Formula; Symmetry; Functional; Remark; Net moment [μB per atom]
Bi3Sn2Ag; No. 166; r2SCAN+rVV10; -; 0.00
GaW; No. 64; DFT-r2SCAN; -; 0.00
CaCl2F8; No. 124; r2SCAN+rVV10; -; 0.00
magnesium telluride; No. 136; r2SCAN+rVV10; -; 0.00
AgPd3Ni2; No. 123; DFT-r2SCAN; the magnetic order is undecided; 0.00
BiRhCo; No. 119; r2SCAN+rVV10; -; 0.00
YIn3O3; P6/mmm; DFT-r2SCAN; -; 0.00
FeK4Te3; No. 1; DFT-r2SCAN; the magnetic order is undecided; 0.12
Ta2FeO7; No. 8; DFT-r2SCAN; -; 0.00
Ru3Ge2; P2/m; DFT-r2SCAN; -; 0.00
ZnSr4O5; No. 164; DFT-r2SCAN; -; 0.00
Ni3W; No. 8; DFT-r2SCAN; -; 0.00
Ru2AuYO6; No. 125; DFT-r2SCAN; -; 0.00
lanthanum yttriate; No. 148; DFT-r2SCAN; -; 0.00
IrFeCaSi2; No. 119; DFT-r2SCAN; -; 0.00
Ca2SiO4; P4/mmm; DFT-r2SCAN; -; 0.00
L12 Pt3Sn; Pm-3m; DFT-r2SCAN; -; 0.00
Fe2NiSiO6; No. 13; r2SCAN+U; -; 0.20
NiSb3O6; No. 1; r2SCAN+U+rVV10; the magnetic order is undecided; 0.05
Ni2Cu3Bi3; P3; r2SCAN+rVV10; the magnetic order is undecided; 0.17
TiSiTe3; No. 2; DFT-r2SCAN; -; 0.00
BiNi2AlO6; P4/nmm; r2SCAN+U+rVV10; -; 0.00
InTiCo2; No. 123; DFT-r2SCAN; -; 0.00
Zn4HfN4; C2/m; DFT-r2SCAN; -; 0.00
CoFe4B3; No. 42; DFT-r2SCAN; -; 1.34
TiU; No. 51; DFT-PBEsol; -; 0.00
MnCoSe3; No. 182; r2SCAN+rVV10; the magnetic order is undecided; 0.80
Ru4LaNaAs4; No. 99; DFT-r2SCAN; -; 0.00
Ni3Ta5Ba; No. 12; DFT-r2SCAN; the magnetic order is undecided; 0.01
CaGeO4; No. 2; DFT-r2SCAN; -; 0.03
Fe9Hf2Th; No. 160; DFT-r2SCAN; -; 1.63
Au5BO4; P-42m; DFT-r2SCAN; -; 0.00